DFT results

Calculations on the (010) face of CoFe (Cmmm) (thickness t = 4.0 Å) with DFT (LDA) yield a magnetic moment of 2.21 μB/atom. Calculations on a sheet of CdCl2-type cobalt chloride (2-layer slab) with MS2 yield a magnetic moment of 1.00 μB/atom.